Computed values

revPBE gives the (0001) facet of Li$_2$AgP in P6$_3$/mmc (19.0 Å film) (remark: doubtful: it includes the strain energy of another functional's geometry) a surface formation energy of 0.4 J/m².
revPBE gives the (1 1 0) facet of TiN (7.4 Å film) a density of states N(E) averaged over approximately E$_F$ ± 0.2 eV of 0.501 states/eV per atom.